With HSE06 on r2SCAN+rVV10 geometries, we obtain for polar orthorhombic (Pca21) HfO2 with Ba on 3.12% of the cation sites and Nb on 6.25% of the cation sites (σ = 0, Hf29Nb2BaO64 SQS (one configuration), homogeneous P reversal through Pbcm, O anions traversing the metal planes) a computed E_gap (at the transition state) of 4.5 eV.

With HSE06 on r2SCAN+rVV10 geometries, we obtain for the antipolar Pbca phase of ZrO2 with Sr substituted on 6.25% of the cation sites and 3.12% of the O sites vacant for charge compensation (Zr30Sr2O62 SQS supercell, one configuration, matched to the polar phase's (111) plane at +2% biaxial strain, own lowest-energy orientation) (remark: not checked against measurements) a computed E_gap (counting any defect levels) of 5.3 eV.

With HSE06 on r2SCAN+rVV10 geometries, we obtain for polar orthorhombic (Pca21) Hf0.5Zr0.5O2 with Sr on 6.25% of the cation sites and W on 6.25% of the cation sites (stress-free, one quasi-random Hf14Zr14Sr2W2O64 cell, uniform polarization reversal with oxygen crossing the cation planes, through Pbcm) a computed E_gap (at the transition state) of 3.8 eV.

Calculations on wurtzite ZnO doped with Ga (12.5% of cation sites), charge-compensated by cation vacancies (6.25% of cation sites) (zero stress, single Zn39Ga6O48 SQS, lowest-energy unconstrained switching path found, 48 f.u. reversed) with HSE06 on r2SCAN+rVV10 geometries yield a computed E_gap (at the transition state) of 2.5 eV.

With HSE06 on r2SCAN+rVV10 geometries, we obtain for a rutile TiO2 supercell (16 formula units) with 1 V substituting for Ti and 1 N for O (minimum-energy configuration among those examined, no residual stress, sp. gr. Cm) (remark: not checked against measurements) a computed E_gap of 3.2 eV.

Calculations on polar orthorhombic (Pca21) ZrO2 with Mg on 6.25% of the cation sites and Ta on 12.5% of the cation sites (fully relaxed, single Zr26Ta4Mg2O64 SQS) with LDA (remark: not checked against measurements) yield a computed E_gap (counting any defect levels) of 3.4 eV.

Calculations on a HfSe2-supported HfSSe layer (Se-Hf-S bottom to top) in AbC AbC registry (site letters run upward, cations lowercase and anions uppercase, layers constrained to equal in-plane lattice constants) with rev-vdW-DF2 (remark: not checked against measurements) yield a computed E_gap of 0.4 eV.

With HSE06 on r2SCAN+rVV10 geometries, we obtain for cubic rocksalt (B1) ZnO doped with cerium on 2.08% of the cation sites, charge-balanced by vacancies on 2.08% of the cation sites (fully relaxed, single Zn46CeO48 SQS) (remark: this method missed its lab check) a computed E_gap (counting any defect levels) of 2.9 eV.

Calculations on Al–Sc co-doped polar o-phase HfO2 (Pca2_1) with Al on 3.12% and Sc on 3.12% of cation sites, compensated by vacancies on 1.56% of O sites (fully relaxed, single Hf30AlScO63 SQS) with HSE06 (remark: not checked against measurements) yield a computed E_gap (counting any defect levels) of 5.4 eV.

Calculations on polar orthorhombic (Pca21) ZrO2 with Ge on 6.25% of the cation sites and Ti on 6.25% of the cation sites (zero external stress, single Zr28Ge2Ti2O64 SQS cell, concerted ferroelectric switching via tetragonal geometry) with HSE06 on r2SCAN+rVV10 geometries (remark: the polar phase is strongly distorted) yield a computed E_gap (at the transition state) of 4.8 eV.

With HSE06 on r2SCAN+rVV10 geometries, we obtain for polar o-HfO2 with 12.5% of the cations replaced by Y and 3.12% of the O sites left vacant as compensation (film orientation (001), biaxial strain -2%, one Hf28Y4O62 SQS, switching path: uniform, polar ↔ spacer layer swap) (remark: includes an atom's hop to another site) a computed E_gap (at the transition state) of 5.3 eV.

With HSE06 on r2SCAN+rVV10 geometries, we obtain for (La, P) co-doped monoclinic HfO2 (P21/c) with 6.25% La and 6.25% P on the cation sites (fully relaxed, single Hf28La2P2O64 SQS) (remark: not checked against measurements) a computed E_gap (counting any defect levels) of 5.3 eV.

Calculations on polar orthorhombic (Pca21) HfO2 with Sr on 3.12% of the cation sites and Mo on 3.12% of the cation sites (stress-free, one quasi-random Hf30SrMoO64 cell) with HSE06 on r2SCAN+rVV10 geometries (remark: not checked against measurements) yield a computed E_gap (counting any defect levels) of 3.0 eV.

Calculations on monoclinic (P21/c) ZrO2 where La occupies 3.12% of the cation sites and H occupies 1.56% of the anion sites (fully relaxed, single Zr31LaO63H SQS) with HSE06 (remark: not checked against measurements) yield a computed E_gap (counting any defect levels) of 5.3 eV.

Calculations on a perovskite BaTiO3 supercell of 8 formula units with 1 Ti replaced by In and 1 H added interstitially (space group P1, fully optimized lattice, most stable atomic arrangement found) with HSE06 on r2SCAN+rVV10 geometries (remark: not checked against measurements) yield a computed E_gap of 3.9 eV.

Calculations on Sc/F co-doped BaTiO3 perovskite (1 Sc replacing Ti and 1 F replacing O per 8 f.u.) (minimum-energy configuration among those examined, no residual stress, sp. gr. Cm) with DD-PBE0 on r2SCAN+rVV10 geometries (remark: not checked against measurements) yield a computed E_gap of 3.8 eV.

With HSE06 on r2SCAN+rVV10 geometries, we obtain for perovskite SrTiO3 with 4 Nd for Sr and 4 Al for Ti in 8 formula units (one quasi-random cell, stress-free, space group Cc) (remark: not checked against measurements; 4f levels left out) a computed E_gap of 4.0 eV.

Calculations on Sr-Sn codoped zincblende AlN with 25% and 25% of the cations replaced, respectively (fully relaxed, single Al24Sr12Sn12N48 SQS) with HSE06 on r2SCAN+rVV10 geometries (remark: this method missed its lab check) yield a computed E_gap (counting any defect levels) of 1.1 eV.

Calculations on Y-substituted Zn0.67Mg0.33O in the zinc blende structure, 12.5% of cation sites, charge-balanced by empty cation sites (6.25% of cation sites) (fully relaxed, single Zn23Mg16Y6O48 SQS) with PBEsol (remark: the same calculation in HSE06 missed its lab check) yield a computed E_gap (counting any defect levels) of 1.6 eV.

With HSE06 on r2SCAN+rVV10 geometries, we obtain for polar orthorhombic (Pca21) ZrO2 with Mg on 6.25% of the cation sites and Nb on 12.5% of the cation sites (σ = 0, Zr26Nb4Mg2O64 SQS (one configuration), homogeneous P reversal through Pbcm, O anions traversing the metal planes) a computed E_gap (at the transition state) of 4.0 eV.

Calculations on wurtzite GaN with Ca on 16.7% of the cation sites and Ti on 16.7% of the cation sites ((0001) film at +2% biaxial strain, one quasi-random Ga32Ca8Ti8N48 cell) with HSE06 on r2SCAN+rVV10 geometries (remark: this method missed its lab check) yield a computed E_gap (counting any defect levels) of 2.6 eV.

Calculations on polar orthorhombic (Pca21) HfO2 with Mg on 3.12% of the cation sites and W on 3.12% of the cation sites (stress-free, one quasi-random Hf30MgWO64 cell, uniform polarization reversal through the tetragonal structure) with HSE06 on r2SCAN+rVV10 geometries (remark: the tetragonal structure is no minimum here, so the path may pass by others) yield a computed E_gap (at the transition state) of 4.1 eV.

With HSE06 on r2SCAN+rVV10 geometries, we obtain for polar o-ZrO2 with 6.25% of the cations replaced by Ho and 1.56% of the O sites left vacant as compensation (zero stress, single Zr30Ho2O63 SQS cell, homogeneous polarization switching with polar and spacer layers interchanged) (remark: 4f levels left out) a computed E_gap (at the transition state) of 5.1 eV.

With HSE06 on r2SCAN+rVV10 geometries, we obtain for a bilayer of ZrSSe (Se-Zr-S from the bottom) on ZrSSe (S-Zr-Se from the bottom) in AbC BcA stacking (stacking written from the bottom layer up, anion sites capitalized) (remark: not checked against measurements) a computed E_gap of 1.4 eV.